{"formula": "reaction Ir(cod)(Cp)* + O* → Ir(cyclo[CCH2CH2CHCHCH2CH2CH])(Cp)* + OH* on Ir(111) precovered with 7.4 O per nm²", "case": "1.61 nm² cell, cod: 1,5-cyclooctadiene", "xc": "optB88-vdW//rev-vdW-DF2", "remark": "the same calculation in rev-vdW-DF2 missed its lab check on clean surfaces' barriers; the barrier may be too high, as the path starts above the reactants' lowest state; the clean surface's cell may differ in width", "coverage-induced shift of the transition-state energy from its clean-surface value, both relative to the gas phase [eV]": 1.06}
{"formula": "TiSi2", "sg": "Fddd, orthorhombic", "case": "W randomly substituted for Ti, defect-to-lattice-site ratio 2.9:100, corresponding to 9% of the titanium positions", "xc": "GGA-PBEsol", "typical spacing from one tungsten atom to the closest other tungsten atom [Å]": 4.45, "typical separation of W from its nearest Ti neighbour [Å]": 3.17, "typical separation of W from its nearest Si neighbour [Å]": 2.54, "typical spacing from one titanium atom to the closest other titanium atom [Å]": 3.17, "typical separation of Ti from its nearest Si neighbour [Å]": 2.53, "typical spacing from one silicon atom to the closest other silicon atom [Å]": 2.51}
{"formula": "VSi2", "sg": "P6222, hexagonal", "case": "V_Si–O complex, O coordinated by 1 Si and 2 V", "xc": "r²SCAN", "nearest O–Si separation [Å]": 1.71, "nearest O–V separation [Å]": 1.91, "off-center displacement of O from the vacancy at the nearest ideal Si site [Å]": 1.15}
{"formula": "HI adsorbed on Si/Ti-terminated Ti5Si3(0001)", "xc": "detailed balance with unit sticking on rev-vdW-DF2", "remark": "this method missed its lab check on binding energies; the program warned about an electronic state; some starts fell apart, so it may be short-lived", "log10 of the desorption rate constant in s⁻¹ at 200 °C": 6.2, "log10 of the desorption rate constant in s⁻¹ at 300 °C": 7.7, "log10 of the desorption rate constant in s⁻¹ at 400 °C": 8.7}
{"formula": "Rh", "sg": "Fm-3m", "case": "randomly placed Sn atoms on Rh sites, 2.9 per 100 lattice sites", "xc": "r²SCAN on PBEsol geometries", "Fermi-level DOS per atom [states/(eV atom)]": 1.2}
{"formula": "diamond cubic Si", "sg": "Fd-3m, cubic", "case": "complex formed by substitutional Al and substitutional B, total magnetization (μB): 1 for q = -1, 0 for q = -2", "xc": "DD-r²SCAN + one-dimensional multiphonon theory with HSE06 coupling", "remark": "the pair isn't bound at some charges; from an extrapolated curve; other routes probably dominate; such values missed their lab check badly, and real capture can be far faster", "direct multiphonon hole capture cross-section at 300 K, charge state -2 [cm²]": 1.6e-15}
{"formula": "protonolysis reaction Ti(CH3)Cl3 + (CH3)2NNH2 → Ti(CH3N(CH3)NH)Cl3 + CH4 in the gas phase", "xc": "ωB97X-D3(BJ)", "length of the reacting Ti–C bond in the first reactant [Å]": 2.01, "Mayer bond order of the first reactant's reacting titanium–carbon bond": 1.20, "Ti Hirshfeld charge (first reactant) [e]": 0.45, "second reactant's reacting H–N bond length [Å]": 1.01, "Mayer bond order of the reacting H-N bond in the second reactant": 0.99}
{"formula": "single Fe adatom at a type-A step edge (square microfacet) of Pt(111)", "xc": "transition-state theory on r²SCAN+rVV10 with PBEsol's prefactor", "remark": "this method missed its lab check on barriers; the slab's magnetism may be an artefact", "rate constant k(25 °C) per path for descent of the step by hopping [s⁻¹]": 320, "rate constant k(100 °C) per path for descent of the step by hopping [s⁻¹]": 32000, "rate constant k(250 °C) per path for descent of the step by hopping [s⁻¹]": 6.3e+06, "rate constant k(400 °C) per path for descent of the step by hopping [s⁻¹]": 1.2e+08}
{"formula": "Si2CN4", "sg": "Aea2, orthorhombic", "case": "Cd replacing C", "xc": "r²SCAN", "unpaired electron count at charge +3": 1, "unpaired electron count at charge +2": 0.0, "unpaired electron count at charge 0": 0.0, "unpaired electron count at charge -2": 0.0, "Cd site-projected magnetic moment inside the PAW augmentation sphere, defect charge +3 [Bohr magnetons]": 0.08}
{"formula": "inward F transport at the CsCl-type RuSi(110) surface terminated by both Ru and Si", "case": "the most weakly bound atom of an adsorbed layer of 5.5 F atoms/nm² (4 per cell), with the others left on the surface, from its most stable site on the surface to that 2.15 to 4.3 Å deep", "xc": "BEEF-vdW on rescaled rev-vdW-DF2 geometries", "remark": "not checked against measurements; metastable, as a structure with another adatom moved lies lower; a lower route may have been missed; a lower minimum on the outer side makes the barrier from there higher; the saddle leads to a state with a displaced host atom; the saddle leads to a state with another adatom moved", "Ea (overall, without ZPE) [eV]": 4.88}
{"formula": "monoclinic HfO2", "sg": "P21/c", "case": "W on Hf's site next to interstitial H, net spin 2 μB at charge -1 and 1 μB at charge -2, in a metastable form at charge -1", "xc": "r²SCAN + one-dimensional multiphonon theory with HSE06 coupling", "remark": "such values missed their lab check badly, and real capture can be far faster", "direct non-radiative multiphonon capture cross-section for electrons at 300 K, defect initially in charge state -1 [cm²]": 2.7e-20}
{"formula": "the aqueous cleavage of the Si-O bond of Si(OH)F2-OH by HF2⁻", "case": "3 further explicit waters, etchant at 1 mol/L, associative path", "xc": "r²SCAN-D4/SMD//B3LYP-D4", "remark": "this method missed its lab check", "free energy at 25 °C of the third activated complex (cleavage of the Si-O bond) with the separated reactants taken as zero [kJ/mol]": 14.6, "ΔG(separated reactants → product complex) at 25 °C [kJ/mol]": -25.6}
{"formula": "Lu7Pd2Te2", "sg": "Imm2", "case": "r2SCAN structure, axes a < c < b", "xc": "PBEsol + Boltzmann transport with a constant relaxation time", "remark": "the same calculation in r2SCAN missed its lab check on Hall coefficients for a constant mean free path; so anisotropic that a polycrystal's value can lie far from the mean", "weak-field ordinary Hall coefficient at 295 K with the magnetic field along the a axis [×10⁻¹⁰ m³/C]": -4.67, "ordinary low-field Hall coefficient RH for B ∥ b at 295 K (negative for electrons) [×10⁻¹⁰ m³/C]": -2.12, "initial slope dρ_H/dB of the ordinary Hall resistivity at 295 K for B ∥ c (negative if electron-like) [×10⁻¹⁰ m³/C]": -6.05, "directional mean of the ordinary Hall coefficient for ωcτ ≪ 1 at 295 K (RH < 0 for electrons) [×10⁻¹⁰ m³/C]": -4.28}
{"formula": "RuAl", "sg": "Pm-3m, cubic", "case": "vacancy-mediated Ir diffusion, substituting for Ru, as a complex with a vacant Ru site", "xc": "PBEsol on r²SCAN geometries", "remark": "the same calculation in r2SCAN missed its lab check", "Ea for diffusion at constant cv [eV]": 2.69}
{"formula": "reaction WO2Cl2(g) + 1/2 CH3CH2OH(g) → W(s) + CO2(g) + 2 HCl(g) + 1/2 H2O(g)", "xc": "ωB97M-V with measured sublimation enthalpies", "remark": "this method missed its lab check", "heat of reaction at 298 K (ΔH) [eV]": 0.75}
{"formula": "one chlorine atom adsorbed on a 1T-phase HfS2 monolayer", "xc": "r²SCAN+rVV10", "remark": "this method missed its lab check on barriers", "hopping barrier along the easiest diffusion direction [eV]": 0.191}
{"formula": "the reaction PtF6* → PtF5* + F* on Si-terminated PtSi(011) (axes b < a < c) precovered with 5.1 F per nm²", "case": "1.58 nm² cell", "xc": "harmonic transition-state theory on optB88-vdW//rev-vdW-DF2", "remark": "the same calculation in rev-vdW-DF2 missed its lab check on clean surfaces' barriers; the barrier may be too high, as the path starts above the reactants' lowest state; the surface itself rearranges; the layer rearranges into a higher form than its reference, and a lower one may exist; a lower path, on which other bonds change too, may exist; any barrier to entering the layer is left out; may be too fast, as any rise to the separated fragments isn't counted; further bonds break past the saddle", "log10 of the probability of reaction per impinging gas molecule at 300 °C, provided the layer does not block it": 0.0}
{"formula": "zinc-blende GaP", "sg": "F-43m, cubic", "case": "complex formed by O replacing P and a H interstitial, charge +1, spin 1/2, about Cs symmetry, nucleus: P with 4 Ga at 2.35 to 2.36 Å, 5.82 Å from the atom with the most spin, mean of 2 alike", "xc": "DD-PBE0 on HSE06 geometries", "remark": "this charge is never the stable one; the isotropic part lacks core polarization", "A_iso(³¹P) [MHz]": 35.8, "³¹P dipolar HFC A_dip (A∥ = A_iso + 2A_dip) [MHz]": 5.78}
{"formula": "ZrHBr3* + H* → ZrBr3* + H2* step on Al-terminated ZrAl3(110) with the D0₂₃ structure", "xc": "rev-vdW-DF2", "remark": "this method missed its lab check; only an estimate, as no saddle converged", "reaction barrier referenced to the separately adsorbed reactants [eV]": 1.44}
{"formula": "amorphous ternary oxide containing indium and zinc in a mole ratio of 5 to 1", "case": "In atom (bonded to 5 O; 3.56 Å from the defect) at interstitial H (charge -1; as a hydroxyl; nearest metals Zn at 2.5 Å, Zn at 2.6 Å, In at 2.7 Å, In at 2.7 Å and In at 2.8 Å)", "xc": "r²SCAN", "remark": "not checked against measurements; a learned potential made the glass; it may ionize in a larger cell; metals trap two of the electrons, and in HSE06 such forms are almost never as stable as charge +1; without the cell's charged background, about 0.2 eV higher per unit of positive charge; with the core hole its sign may differ", "In 1s binding energy shift in the initial-state approximation, relative to the In mean in the pristine film [eV]": -0.12, "initial-state chemical shift of the In 1s XPS binding energy from the same atom's defect-free value [eV]": -0.03}
{"formula": "cobalt interstitial in amorphous SnO2", "case": "q = +3 e, averaged over the simulation cells", "xc": "HSE06 on r²SCAN geometries", "remark": "not checked against measurements; a learned potential made the glass; a lower path may be missing", "Em for migration 10 Å away from the lowest-energy site [eV]": 2.91}
{"formula": "galena (PbS)", "case": "As interstitial, using elemental reference phases for the atomic chemical potentials", "xc": "HSE", "remark": "a lower state may be missing; the guest may have taken a host atom's site; not checked against measurements", "ΔEf(q = +3) with the Fermi energy at the VBM [eV]": 1.69}
{"formula": "unpassivated diamond (100) 2×1 with symmetric dimers", "case": "surface C atom (bonded to 3 C, and to Cl of the adsorbate; 0.1 Å above the adsorbate-free surface's top heavy atom) beside reacted BCl3 (split into BCl2 (on C) and Cl (on C)), areal coverage of 0.99 per square nanometer", "xc": "r²SCAN ΔSCF on r²SCAN+rVV10 geometries", "remark": "its lab check passed, but had no case like this; other products may be lower", "C 1s core-level binding energy (CLBE, from the surface's pre-adsorption vacuum level, aligned to one measured peak) [eV]": 291.91, "carbon 1s core-electron binding energy shift (ΔCEBE) from the same level in the substrate [eV]": 0.96, "C 1s initial-state shift vs. the substrate line [eV]": 1.13, "core-hole screening contribution to the C 1s BE shift relative to the substrate signal [eV]": -0.17}
{"formula": "formation of [Au(C10H13N2O8)(OH)]⁻ and 3 H2O from aqueous [Au(H2O)4]³⁺ and C10H12N2O8⁴⁻", "case": "ligand, in any protonation state: ethylenediaminetetraacetate", "xc": "r²SCAN-D4/SMD//B3LYP-D4 with 12 explicit outer waters", "remark": "the same calculation in ωB97M-V/SMD missed its lab check; the method's mean absolute error on like measurements is 2.9 log units", "log₁₀ K_bind (25 °C)": 42.9}